Q: What does HSE06 give for orthorhombic Rb4Tl2PbHg8CdS16 (F222)?
A: The calculated band gap is 1.6 eV.

Task: estimate the HSE06 result for orthorhombic Tb6HgSe4 (Cmcm) (remark: 4f levels left out).
Answer: calculated band gap 0.0 eV